Calculated properties

According to r2SCAN+SOC, Pt2Au19Cu14 (P-1, triclinic) (middle pair) (remark: doubtful: it includes the strain energy of another functional's geometry) has an E(pair) − E(isolated defects) of 0.025 eV.